First-principles data

β-Si$_3$N$_4$(0001) with a NH$_2$ coverage of 6.0 nm⁻² and a NH coverage of 6.0 nm⁻², etch step (*N)2(*NH)Si(NH2) + HF(g) → (*N)(*NH)SiF(NH2) + *NH (HF breaking the Si-N back bond (to *N)), 1.50 nm² surface cell / r²SCAN+rVV10 / ZPE correction to the reaction energy (separated reactants → product) 0.11 eV
hexagonal NbSi$_2$ [P6$_2$22, No. 180], germanium interstitial ($\mathrm{Ge_{i}}$) / DFT (r2SCAN) (remark: not checked against measurements; it pushes an atom of Si off its site) / Ge defect formation energy (reference: elemental bulk Ge) 3.65 eV
Ti substituting for Sc at the coincidence interface of Al3Sc(111) with Ti-terminated TiN(111), one solute atom per 0.87 nm², matched at 1:4 surface cells, rotated by 0°, TiN strained by -3.4% and -3.4% / DFT (PBEsol) (remark: the same calculation in r2SCAN missed its lab check; an idealized interface, with no sites tried inside the TiN; the conductor would break within itself first) / free-surface minus interface segregation energy per solute atom (Rice-Wang, negative = embrittling), with the solute on the Al$_3$Sc fracture surface 0.06 eV
4H-CSi [P6$_3$mc, No. 186], selenium substituting for carbon (SeC), 4H polytype, charge +1, spin 1/2, on the hexagonal site of C, about Cs symmetry, nucleus: Si with 3 C at 1.84 Å and 1 Se at 2.35 Å, with the most spin / hybrid DFT (HSE06) / net spin within the atom's Voronoi cell 0.254 electrons / integrated s spin density inside the atomic PAW sphere 0.009 electrons / integrated p spin density inside the atomic PAW sphere 0.095 electrons / d-orbital spin population in the atom's PAW sphere 0.018 electrons
OH-terminated amorphous Al$_2$O$_3$ (7.2 OH nm⁻²), C atom (bonded to 3 H and N; one of 4 alike) of intact adsorbed Mo(NtBu)2(NMe2)2, θ = 0.45 nm⁻² / r²SCAN on r²SCAN+rVV10 geometries (remark: one small patch, and a learned potential made the glass; the surface is metastable, as it has a lower form; at best metastable, as a reacted form is lower; a bond of the surface opens) / Bader effective charge of carbon in the ground state 0.24 e / Q$_{Bader}$ of C (final state, incl. core-hole charge) -0.83 e / core-hole-induced increase in the adsorbate's Bader electron count (overestimates CT) 0.09 / initial-state ΔBE(C 1s) range across like atoms (max − min) 0.42 eV
orthorhombic NiSi [Pnma, No. 62], N_Ni–O_Ni defect pair, with both N and O off-center,, MnP-type structure, 96-site supercell, pair separation 2.45 Å, ideal site separation 2.65 Å, 1 shared host neighbour(s), N coordinated by 4 Si, O coordinated by 3 Si / DFT (r2SCAN) / shortest oxygen-silicon distance 1.76 angstrom / offset Δr(O) from the lattice site 1.41 angstrom
a-InGaZnO$_4$ (6.9 OH/nm²), band of the Ga-O stretch of OH bonded to Ga (the lower in wavenumber of 2 such; one mode per cell) at the reacting site before the step O-H* + O-ZnEt* → (O)2Zn* + C2H6 (earlier: ZnEt2 binds at O-H and loses Et as C2H6), cell area 1.2 nm² / r²SCAN+rVV10 (remark: one small patch, and a learned potential made the glass) / d$_{avg}$ of the bonds involved in the stretching mode 1.824 angstrom / longitudinal interatomic force constant (Cartesian IFC) of the bond 16.6 eV/Å²
InMe3 adsorbed on bare monoclinic ZrO2(001), undissociated, 0.93 molecules/nm² / rev-vdW-DF2//r²SCAN+rVV10 (remark: not checked against measurements; the surface is metastable, as it has a lower form) / adsorption energy E$_{ads}$ (negative = exothermic) -1.17 eV
zircon-type O$_4$SiZr, aluminum-fluorine pair (AlSi–FO), charge -1, spin 1/2, about Cs symmetry, nucleus: Si with 4 O at 1.61 to 1.63 Å, 3.67 Å from the atom with the most spin, mean of 2 alike / hybrid DFT (HSE06) / net spin within the atom's Voronoi cell 0.005 electrons / integrated p spin density inside the atomic PAW sphere 0.002 electrons / d-orbital spin population in the atom's PAW sphere 0.002 electrons
monoclinic HfO$_2$ [P2$_1$/c, No. 14], fluorine-lutetium pair (FO–LuHf), charge +1, spin 1/2, on the O site with 3 Hf at a mean 2.08 Å, about C1 symmetry, nucleus: Lu with 6 O at 2.14 to 2.38 Å and 1 F at 2.22 Å, part of the defect, 2.38 Å from the atom with the most spin / hybrid DFT (HSE06) (remark: the isotropic part lacks core polarization) / isotropic hyperfine constant a$_{iso}$ of lutetium-175 -17.9 MHz / anisotropic ¹⁷⁵Lu hyperfine constant b (A∥ = a + 2b) 5.18 MHz
wurtzite OZn, copper-sodium pair (CuZn–NaZn), energetically preferred configuration in each charge state / hybrid DFT (HSE06) (remark: not checked against measurements) / formation energy change ΔE$_{form}$ at the VBM for defect charge -1 and a -1.5% hydrostatic change in cell volume 59 meV / formation energy change ΔE$_{form}$ at the VBM for defect charge -1 and a +1.5% hydrostatic change in cell volume -63 meV / E$_{form}$(ε$_{biax}$ = -2%) − E$_{form}$(ε$_{biax}$ = 0), (001) plane, q = -1, E$_F$ = E$_V$ 62 meV / E$_{form}$(ε$_{biax}$ = +2%) − E$_{form}$(ε$_{biax}$ = 0), (001) plane, q = -1, E$_F$ = E$_V$ -136 meV / formation enthalpy change of the defect in charge state -1 with uniaxial loading along [100] to -1% strain, preferred orientation, Fermi energy at the valence-band edge -9 meV / formation enthalpy change of the defect in charge state -1 with uniaxial loading along [100] to +1% strain, preferred orientation, Fermi energy at the valence-band edge -40 meV
wurtzite GaN [P6$_3$mc, No. 186], cadmium-vacancy pair (CdGa–VN), charge +1, spin 1/2, about Cs symmetry, nucleus: Cd with 3 N at 2.17 to 2.18 Å, part of the defect and with the most spin / r²SCAN on HSE06 geometries (remark: this charge is never the stable one; the isotropic part lacks core polarization) / isotropic part of the hyperfine interaction with cadmium-111 -314 MHz / ¹¹¹Cd dipolar hyperfine constant A$_{dip}$ (A∥ = A$_{iso}$ + 2A_dip) -54.0 MHz
O-vacancy defect near the interface of an amorphous SiO$_2$ film on amorphous InGaZnO$_4$ (model #2), d$_{int}$ = 1.2 Å (in a-InGaZnO$_4$, from interface #1) / TASK (remark: one site in one model; one charge is only metastable; the defect moves or rebonds away from this site; an unsure charge correction; a lower structure may be missing; the same calculation in HSE06 missed its lab check) / Fermi level above the amorphous InGaZnO$_4$ VBM at which charge states +2 and +1 have equal formation energy 5.16 eV / Fermi level above the amorphous InGaZnO$_4$ VBM at which charge states +2 and 0 have equal formation energy 3.20 eV
TiSi2 [Fddd], Sc on Ti's site / DFT (r2SCAN) (remark: not checked against measurements) / solution energy of Sc relative to bulk Sc and bulk Ti 0.89 eV
gas-phase ion-pair formation e⁻ + Ru(allyl)I(CO) → Ru(allyl)I⁻ + CO⁺ + e⁻ / CCSD(T)//ωB97X-D3(BJ) (remark: not checked against measurements; some of this molecule's thresholds have a large triples correction) / thermochemical reaction threshold ΔE(0 K) 14.14 eV
SiO2 on Si(001) (model 3), Si dangling bond (backed by three Si, a centre of the Pb family) near the interface, 0.9 Å into the Si from interface 1, total charge 0, reaction: Si-H + H2O → Si-OH + H2 / hybrid DFT (HSE06) (remark: one path at one site in one model; not checked against measurements) / reverse barrier 1.76 eV
otherwise hydrogen-covered silicon (110) surface, reaction Si2H6(g) → Si2H5* + H* (dissociative adsorption) at two top atoms that face each other across a trough (bare Si and bare Si), 1.25 nm² surface cell / rev-vdW-DF2//r²SCAN+rVV10 (remark: not checked against measurements) / reactant adsorption energy (negative if bound) -0.28 eV / reaction energy ΔE, separated reactants → product -2.45 eV
hexagonal B$_2$Zr [P6/mmm, No. 191], vacancy-assisted bismuth migration, on the Zr sublattice, in a pair with one Zr vacancy / DFT (r2SCAN) (remark: not checked against measurements; may not be converged with the cell's size) / impurity–vacancy binding energy (positive if attractive) 0.54 eV
trivalent germanium center (three Ge-Ge back bonds) plus added chlorine near the (001) Ge/GeO$_2$ boundary, 1.5 Å from interface 2 on the Ge side / hybrid DFT (HSE06) (remark: one site in one model) / net spin polarization N↑ − N↓ in charge state 0 0.00 Bohr magnetons / shortest interatomic distance from the Cl atom to a bonded neighbour, Ge, charge state 0 2.203 angstrom / IAO partial charge on Cl (charge state 0) -0.26 e
one Se atom on free-standing graphene with a single C vacancy whose 3 rim atoms are replaced by N / RPBE-D3(0) on r²SCAN+rVV10 geometries (remark: r2SCAN+rVV10 missed the one such barrier measured; bonds of the sheet break open; the atom probably desorbs more easily than it passes; partly strain, at r2SCAN+rVV10's lattice constant) / penetration barrier through the sheet from the landing site 3.48 eV
W2N [I41/amd], Sc on W's site / DFT (r2SCAN) (remark: not checked against measurements; the host's order may not be its lowest; the ideal crystal is unstable in this method) / solution energy of Sc relative to bulk Sc and bulk W -2.74 eV
aqueous [Ce(O2)(H2O)7]²⁺, distorted tricapped trigonal prismatic, singlet, ligand bound by 2 O; ligand, in any protonation state: peroxide / ωB97M-V/SMD//B3LYP-D4 with no outer waters / Ce charge in Knizia's intrinsic atomic orbital scheme 1.36 e / Σq_IAO over the O$_2$ ligand -0.66 e / IAO group charge averaged over the water ligands 0.19 e / IAO partial charge of the most positively charged hydrogen atom 0.433 e
abstraction reaction Ga(C$_2$H$_5$)$_3$ + CH$_3$ → Ga(CH$_3$CH)(C$_2$H$_5$)$_2$ + CH$_4$ in the gas phase / ωB97M-V//ωB97X-D3(BJ) (remark: this method missed its lab check on activation energies) / enthalpy of the doublet transition state relative to the separated reactants at 298 K 38.5 kJ mol⁻¹
anatase-phase TiO$_2$(001) slab, bare at the start, after O → 2 Cl replacement at 3.1 O sites per nm², removal of one surface atom as TiCl4(g), 1.28 nm² surface cell / RPBE//r²SCAN+rVV10 (remark: not checked against measurements; a rebuilt layer, which a real surface needn't reach; an upper bound; the starting surface has a lower form) / lowest removal energy found among the sites, with any ligands supplied by the surface 0.57 eV